Calculated properties

* oxidative addition of the H3Si–GeH3 bond to BF: OrbMol (a learned potential, on PBE0 structures) insertion barrier 95.11 kJ/mol, reaction energy -134.96 kJ/mol, singlet-triplet gap of the attacker 262.59 kJ/mol